## a-HfO2 with an OH site density of 6.7 sites/nm², reaction O-H* + Hf(NO3)4 → O-Hf(NO3)3* + HNO3 at a full inhibitor layer of acetic acid (bound by AcOH + OH* → C2H3O2* + H2O; 6.7 per nm²), less one molecule per cell,, lateral cell area: 1.19 nm²
optB88-vdW//r²SCAN+rVV10 results
remark: not checked against measurements; a surface atom is drawn up, over an unknown barrier; one patch of a glass that a learned potential made
reaction energy with the products still adsorbed, referenced to the separated reactants: -0.89 eV
reaction energy to the fully separated products, referenced to the separated reactants: -0.42 eV

## SiOCH, modeled as methylated amorphous SiO2 with 2.8 Si-CH3 and 1.4 OH per nm², triisobutylaluminium adsorbed on a full inhibitor layer of (dimethylamino)trimethylsilane (bound by SiMe3(NMe2) + H* → SiC3H9* + C2H7N; 0.7 per nm²), lateral cell area: 1.45 nm²
optB88-vdW//r²SCAN+rVV10 results
remark: not checked against measurements; one patch of a glass that a learned potential made; the slab may have a lower form
adsorption energy for molecular (undissociated) adsorption, negative if favourable: -1.21 eV

## Mo native oxide, modeled as a-MoO3 with 4.1 OH/nm², reaction MoCl5 → MoCl4* + Cl* at a full inhibitor layer of acetic acid (bound by AcOH + OH* → C2H3O2* + H2O; 4.1 per nm²), less one molecule per cell,, surface cell area 1.46 nm², p = 10 Pa
transition-state theory on rev-vdW-DF2//r²SCAN+rVV10 results
remark: not checked against measurements; a product has no bond to the surface, and might desorb; a structure isn't fully relaxed; from a constrained structure, not a true saddle; may be too low, as electrons probably enter the slab's coarsely sampled conduction band; one patch of a glass that a learned potential made; the product can fall back, so it assumes a further step that takes 1 s; the reference layer relaxed to a lower form; with estimated vibrations
log10 of the net turnover frequency in s⁻¹ at 250 °C, neglecting competing reactions: -2.3
log10 of the net turnover frequency in s⁻¹ at 400 °C, neglecting competing reactions: -4.8
log10 of the net turnover frequency in s⁻¹ at 550 °C, neglecting competing reactions: -6.4

## Ru(0001)-(2×2)-O (0.25 ML, hcp sites), reaction Ru(EtCp)2 → C14H17Ru* + H* (by C-H scission, with the H going to the surface's O; Ru(EtCp)2 = bis(ethylcyclopentadienyl)ruthenium) at a full inhibitor layer of butanethiol (bound by BuSH → C4H9S* + ½ H2; 5.7 per nm²), surface cell area 1.76 nm², p = 10 Pa
transition-state theory on rev-vdW-DF2//r²SCAN+rVV10 results
remark: not checked against measurements; from a constrained structure, not a true saddle; the inhibitors move aside, over an unknown barrier; with estimated vibrations
k_B T² d ln k/dT for the reaction from the adsorbed state at 250 °C: 4.99 eV
log10 of the first-order rate constant for reaction of the adsorbed species, in s⁻¹, at 250 °C: -34.6
decadic logarithm of the reaction probability per incident molecule at 250 °C: -49.7

## pristine (100) surface of TiN, reaction Cu(dmap)2 → C10H23CuN2O2* + H* (by C-H scission, with the H going to the surface's N; Cu(dmap)2 = bis(1-dimethylamino-2-propoxo)copper), lateral cell area: 1.78 nm²
rev-vdW-DF2//r²SCAN+rVV10 results
remark: r2SCAN+rVV10 missed its lab check on barriers
E_TS − E(separated reactants): -2.61 eV

## amorphous Si3N4 with 4.3×10¹⁴ cm⁻² NH2 and 4.3×10¹⁴ cm⁻² NH, bis(N,N'-diisopropylacetamidinato)cobalt adsorbed, lateral cell area: 2.33 nm²
ωB97M-V//r²SCAN+rVV10 results
remark: not checked against measurements; one patch of a glass that a learned potential made; the slab has a lower form
adsorption energy for molecular (undissociated) adsorption, negative if favourable: -1.40 eV

## Si(100)-(2×1), with one H on each dimer atom, carrying the product of Mo(MeCp)(CO)2(NO) → Mo(MeCp)(CO)(NO)* + CO, H2 adsorbed, surface cell area 1.18 nm², p = 10 Pa
transition-state theory on optB88-vdW//r²SCAN+rVV10 results
remark: not checked against measurements
base-10 logarithm of the equilibrium fractional coverage of the intact adsorbate at 250 °C, without reactions: -6.6

## pristine W(110), Mo(C6H6)2 adsorbed on a full inhibitor layer of butanethiol (bound by BuSH → C4H9S* + ½ H2; 6.1 per nm²), lateral cell area: 1.48 nm²
r²SCAN+rVV10 results
remark: not checked against measurements; a structure isn't fully relaxed
adsorption energy for molecular (undissociated) adsorption, negative if favourable: -0.50 eV

## native oxide of Co metal (wurtzite CoO(0001) model, 5.7 bridging OH groups per nm²), HfCl4 adsorbed on a full inhibitor layer of 3-hexyne (bound by hexyne + H* → C6H11*; 2.8 per nm²), less one molecule per cell,, surface cell area 1.40 nm², p = 10 Pa
transition-state theory on HSE06-D3(BJ)//r²SCAN+rVV10 results
remark: not checked against measurements; with estimated vibrations
base-10 logarithm of the equilibrium fractional coverage of the intact adsorbate at 250 °C, without reactions: 0.0

## disordered RuO2 layer on Ru(0001), with 3.8 OH per nm² (a model of ruthenium's native oxide), reaction Ru(EtCp)2 → C14H17Ru* + H* (by C-H scission; Ru(EtCp)2 = bis(ethylcyclopentadienyl)ruthenium) at a full inhibitor layer of (dimethylamino)trimethylsilane (bound by SiMe3(NMe2) + H* → SiC3H9* + C2H7N; 2.5 per nm²), 1.57 nm² cell, gas at 10 Pa
transition-state theory on r²SCAN+rVV10 results
remark: not checked against measurements; from a constrained structure, not a true saddle; one patch of a glass that a learned potential made; with estimated vibrations
log10 of the prefactor of the reaction from the adsorbed state in s⁻¹ at 250 °C: 13.5
log10 of the first-order rate constant for reaction of the adsorbed species, in s⁻¹, at 250 °C: -9.2
log10(forward TOF / s⁻¹) at 250 °C, without the back reaction: -17.5

## pristine Cu(111), reaction [C4H3S]* + Ru(tmm)(CO)3 → [C4H3S]Ru(tmm)(CO)2* + CO (Ru(tmm)(CO)3 = tricarbonyl(trimethylenemethane)ruthenium) at a full inhibitor layer of thiophene (bound by thiophene → C4H3S* + ½ H2; 4.7 per nm²), less one molecule per cell,, surface cell area 1.48 nm², p = 10 Pa
transition-state theory on optB88-vdW//r²SCAN+rVV10 results
remark: not checked against measurements; an unconfirmed saddle; the separated products may be too high; with estimated vibrations
log10 of the net turnover frequency in s⁻¹ at 150 °C, neglecting competing reactions: -15.2
log10 of the net turnover frequency in s⁻¹ at 250 °C, neglecting competing reactions: -12.5
log10 of the net turnover frequency in s⁻¹ at 350 °C, neglecting competing reactions: -10.7

## pristine Rh(111), reaction Ru(tmm)(CO)3 → C7H5O3Ru* + H* (by C-H scission; Ru(tmm)(CO)3 = tricarbonyl(trimethylenemethane)ruthenium) at a full inhibitor layer of (dimethylamino)trimethylsilane (bound by SiMe3(NMe2) → SiC5H14N* + ½ H2; 2.0 per nm²), less one molecule per cell,, lateral cell area: 0.99 nm²
rev-vdW-DF2//r²SCAN+rVV10 results
remark: not checked against measurements; crowded by its periodic images; its electronic state is in doubt; r2SCAN+rVV10's magnetism here may be an artefact
ΔE‡ (from the adsorbed state): 0.46 eV